K2La4Cu4S9 [C2/m]
functional: r2SCAN shifted to the HSE06 gap
refractive index at 589 nm (at 32° from c): 2.61
refractive index at 589 nm (at 50° from a): 2.66
refractive index at 589 nm (along b): 2.70

monoclinic CsCoBr$_{3}$ [C2/m, No. 12]
functional: r2SCAN+U+rVV10 shifted to the HSE06 gap
refractive index at 589 nm (at 48° from c): 1.78
refractive index at 589 nm (at 36° from a): 1.81
refractive index at 589 nm (along b): 1.86

GdFe2AsN [Cmcm]
functional: r2SCAN
states at the Fermi level per eV per atom of its element (Gd 5d): 0.21
states at the Fermi level per eV per atom of its element (Gd 4f): 0.037
states at the Fermi level per eV per atom of its element (Fe 3d): 0.51
states at the Fermi level per eV per atom of its element (As 4s): 0.010
states at the Fermi level per eV per atom of its element (As 4p): 0.062
states at the Fermi level per eV per atom of its element (N 2p): 0.071

orthorhombic Y$_{5}$Pd$_{2}$In$_{4}$ [Pbam, No. 55]
functional: r2SCAN
formation energy: -0.80 eV per atom

trigonal Cs$_{3}$Ag$_{2}$CdBr$_{9}$ [P-3m1, No. 164]
functional: r2SCAN+rVV10
resistivity times mean free path along worst axis: 98.7 ×10⁻¹⁶ Ω m²

CrTaSe4 [P2/m]
functional: r2SCAN+rVV10
elastic constant (C44): 7.6 GPa
elastic constant (C55): 5.9 GPa
elastic constant (C66): 42.7 GPa
elastic constant (C15): 1.2 GPa
elastic constant (C25): -0.1 GPa
elastic constant (C35): 0.2 GPa

TaOSCl7 [Pnma]
functional: r2SCAN+rVV10
volume: 25.4 Å³ per atom

hexagonal perovskite Ba$_{3}$LaRu$_{2}$O$_{9}$
functional: r2SCAN
distance to the next valence band of its spin: 0.00 eV

trigonal RbNaNpF$_{6}$ [P-31c, No. 163]
functional: r2SCAN+U
mean Bader charge (Rb): 0.93 e
mean Bader charge (Na): 0.91 e
mean Bader charge (Np): 2.77 e
mean Bader charge (F): -0.77 e

tetragonal Rh$_{4}$Zn$_{2}$AlSn [P4/mmm, No. 123]
functional: r2SCAN
field gradient Vzz (Sn): 0.75 ×10²¹ V/m²
field gradient's asymmetry (Sn): 0.00

KCN7 [P21/c]
functional: r2SCAN
mean Bader basin volume (K): 21.5 Å³
mean Bader basin volume (C): 5.4 Å³
mean Bader basin volume (N): 14.7 Å³

orthorhombic EuCu$_{2}$ [Imma, No. 74]
functional: r2SCAN+U
mean spins with what they induce (Eu): 7.19 μB

La2RhN3 [Immm]
functional: r2SCAN
colour CIELAB (L*): 64
colour CIELAB (a*): 0.00
colour CIELAB (b*): -4
colour CIELAB (C*): 4

monoclinic Ca$_{3}$Zn$_{2}$Bi$_{4}$ [C2/m, No. 12]
functional: r2SCAN+rVV10
elastic constant (C44): 31.8 GPa
elastic constant (C55): 23.7 GPa
elastic constant (C66): 19.5 GPa
elastic constant (C15): 5.1 GPa
elastic constant (C25): -1.6 GPa
elastic constant (C35): 1.3 GPa

MgZn4O5 [P3m1]
functional: HSE06
computed band gap: 2.73 eV
lab value: Zn0.8Mg0.2O (alloy, wurtzite, P63mc): optical gap 3.75 eV (film, 300 K, nominal composition, Mg fraction 0.1725 by EDX, Tauc plot of absorption)

orthorhombic LaY$_{6}$Ni$_{3}$ [Cmc2$_{1}$, No. 36]
functional: r2SCAN
field gradient Vzz (La): 9.13 ×10²¹ V/m²
field gradient's asymmetry (La): 0.08
quadrupole coupling size (La): 45.5 MHz
highest NQR line (La): 9.74 MHz

orthorhombic Rb$_{2}$P$_{3}$ [Fmmm, No. 69]
functional: r2SCAN + SOC
valence spin splitting: 0.00 meV
valence spin splitting coefficient α: 0.00 eV Å
conduction spin splitting: 0.00 meV
conduction spin splitting coefficient α: 0.00 eV Å

cubic Sr$_{3}$Nb$_{4}$O$_{12}$ [Im-3, No. 204]
functional: r2SCAN
colour CIELAB (L*): 17
colour CIELAB (a*): 7
colour CIELAB (b*): -24
colour CIELAB (C*): 25

rhombohedral bismuth telluride [R-3c, No. 167]
functional: r2SCAN+rVV10
mean Bader basin volume (Bi): 27.4 Å³
mean Bader basin volume (Te): 44.4 Å³

monoclinic Ba$_{2}$Sn$_{3}$Bi$_{2}$ [C2/m, No. 12]
functional: r2SCAN+rVV10
states at the Fermi level: 0.50 per eV per atom

CuRh$_{2}$YB [P4/mmm, no. 123]
functional: r2SCAN
shear modulus: 41.4 GPa
Young's modulus: 115 GPa
Poisson ratio: 0.39
density: 8.52 g/cm³
hydrostatic bulk modulus: 172 GPa
universal anisotropy index: 11

monoclinic Ag$_{2}$CdSnSe$_{2}$S$_{2}$ [C2, No. 5]
functional: r2SCAN+rVV10
hydrostatic bulk modulus: 54.3 GPa

tetragonal ZnInSb$_{2}$ [I-42d, No. 122]
functional: r2SCAN+rVV10
nearest neighbours (Zn–Sb): 2.61 Å
nearest neighbours (In–Sb): 2.82 Å

hexagonal RaAl(BO$_{3}$)F$_{2}$ [P-62c, No. 190]
functional: r2SCAN
distance to the next valence band: 0.00 eV

triclinic CuMn$_{5}$(PO$_{4}$)$_{6}$ [P1, No. 1]
functional: HSE06
computed band gap: 0.81 eV

Sb(SO4)F3 [P212121]
functional: r2SCAN+rVV10
field gradient Vzz (Sb): 14.8 ×10²¹ V/m²
field gradient's asymmetry (Sb): 0.99
quadrupole coupling size (Sb): 194 MHz
highest NQR line (Sb): 51.4 MHz
field gradient Vzz (S): -4.34 ×10²¹ V/m²
field gradient's asymmetry (S): 0.32

monoclinic Ag$_{3}$TeS$_{3}$ [P2$_{1}$/m, No. 11]
functional: r2SCAN
colour CIELAB (L*): 65
colour CIELAB (a*): -5
colour CIELAB (b*): 1
colour CIELAB (C*): 5

orthorhombic NaIO$_{2}$F$_{2}$ [Cmcm, No. 63]
functional: r2SCAN
mean Bader basin volume (Na): 8.4 Å³
mean Bader basin volume (I): 16.1 Å³
mean Bader basin volume (O): 17.7 Å³
mean Bader basin volume (F): 16.6 Å³

orthorhombic CsZnScSe$_{3}$ [Cmcm, No. 63]
functional: r2SCAN+rVV10
nearest neighbours (Zn–Se): 2.41 Å
nearest neighbours (Sc–Se): 2.74 Å
nearest neighbours (Cs–Se): 3.59 Å

monoclinic C$_{10}$H$_{18}$N$_{2}$NiO$_{8}$ [P2$_{1}$/c, No. 14]
functional: r2SCAN+rVV10
electrons per atom (filled shells, N 2p): 2.9
band centre from the valence band top (filled shells, N 2p): -5.45 eV
electrons per atom (filled shells, H 1s): 0.6
band centre from the valence band top (filled shells, H 1s): -6.55 eV
electrons per atom (filled shells, Ni 3d): 8.2
band centre from the valence band top (filled shells, Ni 3d): -1.67 eV

CeMgGa [P-62m]
functional: r2SCAN
reflectance (450 nm): 56 %
reflectance (550 nm): 61 %
reflectance (633 nm): 62 %
reflectance (650 nm): 62 %

ZnIn4Ga3 [C2/m]
functional: r2SCAN
mean Bader charge (Zn): 0.05 e
mean Bader charge (In): 0.13 e
mean Bader charge (Ga): -0.19 e